First-principles data

PBEsol+D3 predicts that S substituting for Se (3-fold site) in a sheet of As2Se3 (1 in 27) has a valence band maximum below the vacuum level of 5.4 eV.
DFT (r2SCAN) predicts that Ga₂La (Fd-3m) has an a-axis lattice constant of 8.039 Å.
hybrid DFT (HSE06) gives Ag₄CuNiIr (Cm) a formation enthalpy of 0.3 eV atom⁻¹.
OFR2 gives the (11-20) surface of Al₂NiSr (R-3m) (12.5-Å-thick slab) a work function Φ of 3.4 eV.
r2SCAN-L gives a Va_{C} (q = 0) center (next to 2 Hf, 3 Ta and 1 V) in VTa₄HfC₄ (P2/m) (30 atoms/cell) a D(E) averaged from about 0.4 eV below to about 0.4 eV above EF of 0.400 states/eV per atom.
r2SCAN+SOC gives an Au_{Pt} center (4-fold site) in Al₄PdPt₃Ca₂ (P-4m2) (substituted fraction x = 1/12) a D(E) averaged from about 0.4 eV below to about 0.4 eV above EF of 0.455 states/eV per atom.
DFT (r2SCAN) predicts that Hf substituting for V in V3W5 (Im-3m) (1 in 12) has a D(E) averaged from about 0.4 eV below to about 0.4 eV above EF of 0.671 states/eV per atom.
r2SCAN+rVV10 gives Mn substituting for Mo (site 1 of 2) in Mo2Ir3Co3 (P-6m2) (1 in 6) a D(E) averaged from about 0.4 eV below to about 0.4 eV above EF of 0.789 states/eV per atom, a degree of spin polarisation around EF of -9.67 %, a total magnetic moment per cell of 13.43 Bohr magnetons and a max. atomic spin moment ms of 3.241 Bohr magnetons.